Simulation summary

We ran HSE06 on CaBiTeSeBr in C2/m (remark: doubtful: it includes the strain energy of another functional's geometry) and found that its energy of mixing from CaBiSe2Br and CaBiTe2Br in the C2/m structure is -1.514 meV/atom.
When Bi₂Ca₂Te₃SeBr₂ in No. 8 is calculated with r2SCAN, the energy of mixing from CaBiSe2Br and CaBiTe2Br in the C2/m structure is 0.849 meV/atom.
When Bi₂Ca₂TeSe₃Br₂ in No. 8 is calculated with r2SCAN+D3(BJ) (remark: doubtful: it includes the strain energy of another functional's geometry), the energy of mixing from CaBiSe2Br and CaBiTe2Br in the C2/m structure is 0.211 meV/atom.